Measurements on NaHS (II, R-3m) find a formation enthalpy of -236.4 kJ/mol. NaHS in No. 5 was studied in PET-OMAD-S (machine-learned potential), where its heat of formation equals -0.69 eV per atom.

Within HSE06 hybrid DFT, Ti8CuAgZn2 in No. 139 is found to have a heat of formation of -0.11 eV per atom.

Within HSE06 hybrid DFT, In2MnMgF6 in No. 225 is found to have a heat of formation of -2.60 eV per atom.

Within HSE06+D3(BJ), CuC2N2O2 in No. 2 (remark: not the ground state) is found to have a heat of formation of -0.25 eV per atom.

Within DFT (PBEsol), TaRu3 in No. 194 is found to have a heat of formation of -0.17 eV per atom.

ScAu2Cd in Fm-3m was studied in PET-OMat-S (machine-learned potential), where its heat of formation equals -0.61 eV per atom.

Within DFT-LDA, SnPbGe3Si3 in No. 6 is found to have a heat of formation of 0.18 eV per atom.

LuAgSe2 in P2/m was studied in DFT-LDA (remark: doubtful: it includes the strain energy of another functional's geometry), where its heat of formation equals -1.09 eV per atom.

Within AM05, K3SbSe3 in No. 160 (remark: doubtful: it includes the strain energy of another functional's geometry) is found to have a heat of formation of -0.88 eV per atom.

Cd5Se4Te in No. 160 was studied in DFT (PBEsol), where its heat of formation equals -0.52 eV per atom.

Within DFT-LDA, NaIr3B in No. 191 is found to have a heat of formation of 0.06 eV per atom.

VH in No. 66 was studied in WC (remark: doubtful: it includes the strain energy of another functional's geometry), where its heat of formation equals -0.26 eV per atom.

WZrSi2 in No. 11 was studied in r2SCAN meta-GGA, where its heat of formation equals -0.41 eV per atom.

Within HSE06 hybrid DFT, ZrTiGe2O8 in Immm (remark: doubtful: it includes the strain energy of another functional's geometry) is found to have a heat of formation of -2.52 eV per atom.

Hf2TiSe4Te2 in No. 156 was studied in r2SCAN meta-GGA (remark: doubtful: it includes the strain energy of another functional's geometry), where its heat of formation equals -1.28 eV per atom.

Within DFT (PBEsol), In3CrNi2O6 in No. 12 is found to have a heat of formation of -1.06 eV per atom.

InGaY4P6 in Cm was studied in r2SCAN meta-GGA (remark: doubtful), where its heat of formation equals -1.06 eV per atom.

Within PET-OMat-S (machine-learned potential), ZrRh2Ag in No. 123 is found to have a heat of formation of -0.51 eV per atom.

Hf2MoPd in P4/mmm was studied in TM, where its heat of formation equals -0.44 eV per atom.

Within OFR2, Mg3WAs3 in No. 63 is found to have a heat of formation of -0.08 eV per atom.

In experiments on PbCl2 (C23, Pnma), the formation enthalpy is -359.1 kJ/mol (298 K). Within r2SCAN meta-GGA, PbCl2 in No. 225 is found to have a heat of formation of -1.37 eV per atom.

Within DFT (PBEsol), Cd4MgSe2Te3 in No. 160 is found to have a heat of formation of -0.54 eV per atom.

WZrS2Se2 in No. 156 was studied in HSE06+D3(BJ), where its heat of formation equals -1.06 eV per atom.

Ti4Ga2CN in No. 164 was studied in DFT (PBEsol), where its heat of formation equals -1.09 eV per atom.

W2PtIr in No. 38 was studied in HSE06 hybrid DFT (remark: doubtful: it includes the strain energy of another functional's geometry), where its heat of formation equals -0.15 eV per atom.

Ga5P2As2Sb in No. 44 was studied in PET-OMAD-S (machine-learned potential), where its heat of formation equals -0.28 eV per atom.

Y2Sc2CSn2 in No. 139 was studied in PET-OMAD-S (machine-learned potential), where its heat of formation equals -0.90 eV per atom.

Within BLYP, Li2RbPS4 in No. 121 (remark: doubtful: it includes the strain energy of another functional's geometry) is found to have a heat of formation of -1.00 eV per atom.

SbTe5 in No. 10 was studied in r2SCAN meta-GGA, where its heat of formation equals 0.01 eV per atom.

AuCu5Al2 in I4/mmm was studied in PBEsol+D3(BJ), where its heat of formation equals -0.19 eV per atom.

Sr2Ag2SiGe in P4mm was studied in r2SCAN meta-GGA, where its heat of formation equals -0.35 eV per atom.

Within HSE06 hybrid DFT, Ta4W in R-3m is found to have a heat of formation of -0.05 eV per atom.